Calculated properties

Si-site Sb at the commensurate B20 CoSi(001)/TiN(111) heterointerface, Ti-terminated on the TiN side, 1 solute per 1.15 nm², 6:15 surface unit cell match, twist angle 0°, TiN strain 1.5% and -2.4% / RPBE (remark: the same calculation in r2SCAN missed its lab check; an idealized interface, with no sites tried inside the TiN; the interface was relaxed in a higher electronic state; the conductor would break within itself first) / free-surface minus interface segregation energy per solute atom (Rice-Wang, negative = embrittling), with the solute on the TiN fracture surface -1.06 eV